Calculated properties

r2SCAN+rVV10+SOC gives the AuCuGe₂La(100) surface (I4̄m2, #119) (4.3 Å film) a specific surface energy of 1.38 J/m².
r2SCAN+rVV10 gives the CdPb₂S₂Se(010) surface (P1, #1) (4.2 Å film) a valence band maximum below the vacuum level of 5.35 eV.
HSE06 gives the Co₄NiPt₄(100) surface (I4/mmm, #139) (7.9 Å film) a theoretical electronic band gap of 0.00 eV.
HSE06 gives Ga_Si (site 2 of 2) in silica (SiO₂) (Cc, #9) (1 in 16) (remark: doubtful: it includes the strain energy of another functional's geometry) a ΔE_sub of 6.68 eV.
HSE12s gives the As₄In₂Sr₃(110) surface (C2/m, #12) (12.1 Å film) a theoretical electronic band gap of 1.41 eV.
PBEsol+DMFT predicts that Mg_Ge in hexagonal GeMn₃ (1 in 6) has a largest long-lived d-shell local moment in the paramagnetic state of 3.048 μB and a largest instantaneous d-shell magnetic moment of 3.335 μB.
LDA gives a neutral Cr-on-Si antisite in CrSi2 (Fddd) (36-atom cell) a theoretical energy gap between occupied and unoccupied states of 0.000 eV.
r²SCAN predicts that a (110) film of Au4Si (about 8 Å thick, with Cd for the outermost Au) has a workfunction of 3.77 eV.
HSE06 predicts that GaNOZn (Pmc2₁, #26) has a theoretical max. energy gap near E_F of 2.650 eV and a theoretical energy gap between occupied and unoccupied states of 2.650 eV.
PBEsol gives the (100) surface of Cd5STe4 (I-4m2) (4.5 Å film) a specific surface energy of 0.25 J/m².
r²SCAN predicts that Mg2Pd4Sn3 (C2/m) has an atomic volume of 18.4 Å^3/atom.
PET-OMAD-S (machine-learned potential) predicts that BaCaGe₂Zn₂ (P3̄m1, #164) has a lowest zone-centre optic mode frequency (negative when imaginary) of 66.36 cm^-1.